At the r²SCAN level, the Ti2HgBr4(010) surface (C2/m) (slab thickness = 3.4 Å) shows an ionisation energy of 3.9 eV. According to LDA, the (101) surface of AuGaSe2 (P42/m) (4.4 Å film) has an ionisation energy of 5.7 eV. According to SCAN+rVV10, the B3P2As(11-20) surface (P3m1) (slab thickness = 6.5 Å) has an ionisation energy of 5.9 eV. At the HISS+SOC level, a sheet of CdI2 (P-3m1) (2 layers) shows an ionisation energy of 6.9 eV.